Computed values

Q: What does optB88-vdW//rev-vdW-DF2 give for the reaction Al(acac)(CH3)* → Al(CH3)* + acac* on Cu(111) (acac: acetylacetonate) (remark: the same calculation in rev-vdW-DF2 missed its lab check)?
A: The E_a from the adsorbed reactant is 2.05 eV.

Q: What does transition-state theory on optB88-vdW//r2SCAN+rVV10 give for (cyclopentadienyl)tris(dimethylamido)hafnium adsorbed on a full inhibitor layer of pyridine (bound by pyridine → pyridine*; 2.5 per nm²), less one molecule per cell, on bare Ru(0001) (1.57 nm² cell) (remark: not checked against measurements; with estimated vibrations)?
A: The Arrhenius activation energy of molecular desorption at 250 °C is 1.78 eV, the log10 of the molecular desorption rate constant in s⁻¹ at 150 °C is 2.6, the log10 of the molecular desorption rate constant in s⁻¹ at 250 °C is 6.7 and the log10 of the molecular desorption rate constant in s⁻¹ at 350 °C is 9.4.

Task: estimate the transition-state theory on r2SCAN+rVV10 result for the reaction N-H* + MoCl5 → N-MoCl4* + HCl on amorphous Si3N4 with 4.3 NH2 and 4.3 NH per nm² (1.16 nm² cell, gas at 10 Pa) (remark: this method missed its lab check on sticking probabilities; its edge-sharing tetrahedra may be unusually reactive; one patch of a glass that a learned potential made; the adsorbed by-product has given its proton to another atom; the slab has a lower form).
Answer: log10 of the reverse rate constant in s⁻¹ at 250 °C 11.5

Q: What does r2SCAN give for an O atom (bonded to 2 In and 2 Ga; 3.81 Å from the defect) at an O vacancy (charge +2; the missing O was bonded to 4 In; nearest metals In at 2.0 Å, In at 2.2 Å, In at 2.5 Å, Ga at 3.2 Å and In at 3.5 Å) in a-In-Ga-O (cation ratio In:Ga = 1:2) (remark: such values missed their lab check; a learned potential made the glass; includes a lasting rearrangement of the glass)?
A: The ¹⁷O QCC (C_Q) is 3.37 MHz and the electric-field-gradient (EFG) asymmetry η is 0.20.

Task: estimate the LAK on r2SCAN geometries result for an O atom (bonded to 2 Ga and 1 Zn; to 1 In, 2 Ga and 1 Zn without the defect; 2.79 Å from the defect) at interstitial H (charge -1; as a hydroxyl; nearest metals In at 2.5 Å, Zn at 2.5 Å, In at 2.9 Å, Zn at 3.0 Å and In at 3.2 Å) in amorphous InGaZnO_x (In/Ga/Zn molar ratio 2/2/1) (remark: such values missed their lab check; a learned potential made the glass; metals trap two of the electrons, and in HSE06 such forms are almost never as stable as charge +1; includes a lasting rearrangement of the glass).
Answer: ¹⁷O QCC (C_Q) 3.46 MHz

Task: estimate the r2SCAN+rVV10 result for the reaction Cl(surface) + 1/2 F2(g) → F(surface) + 1/2 Cl2(g) on Si(100)-(2×1) passivated with one Cl per dimer atom, in which 3.4 Cl/nm² have been swapped for F (1.18 nm² slab cell) (remark: this method missed its lab check on metals).
Answer: mean reaction energy between zero coverage and this coverage -2.03 eV

Task: estimate the DD-RSH-CAM result for vanadium (V, which isn't a vacancy) on Ta's site in B-Ta2O5 (C2/c).
Answer: nearest-neighbor V-O distance (charge state +2) 1.59 Å, distance of the V atom from the lattice site, charge +2 0.26 Å, nearest-neighbor V-O distance (charge state 0) 1.60 Å, distance of the V atom from the lattice site, charge 0 0.05 Å, nearest-neighbor V-O distance (charge state -1) 1.65 Å and distance of the V atom from the lattice site, charge -1 0.10 Å

Task: estimate the B2GP-PLYP-D3(BJ)//ωB97X-D3(BJ) result for gaseous W(CO)2(N2) (name: dicarbonyl(dinitrogen)tungsten) (remark: not checked against measurements).
Answer: vertical ionization energy 7.89 eV, adiabatic ionisation potential (AIP) 7.90 eV, vertical electron affinity EA_v 1.68 eV, electron affinity (adiabatic) 1.79 eV and vertical electron detachment energy of the anion 1.80 eV